Computed values

clean monoclinic HfO2(001) slab, surface Hf atom (bonded to 4 O, and to 2 C of the adsorbate; 0.8 Å below the adsorbate-free surface's top heavy atom) beside intact adsorbed RuCp2, coverage = 0.95/nm2
functional: r²SCAN ΔSCF on r²SCAN+rVV10 geometries
remark: its lab check passed, but had no case like this; the surface is metastable, as it has a lower form; a bond of the surface opens; less sure, as electrons probably drifted into a level that the hole pulls down; less sure for a transition metal in a compound
Hf 4f7/2 BE shift from the substrate signal: 0.08 eV
final-state (screening) contribution to the Hf 4f7/2 binding energy shift from the substrate line: -0.05 eV